Computed values

## helium–rhenium neutral-atom pair in isolation, lowest electronic state found, relative to the separate atoms
scalar-relativistic Hartree-Fock results
remark: not checked against measurements
pair potential V(r) at r = 0.35 Å: 683.3 eV
pair potential V(r) at r = 0.4 Å: 484.5 eV
pair potential V(r) at r = 0.45 Å: 350.3 eV
pair potential V(r) at r = 0.5 Å: 257.6 eV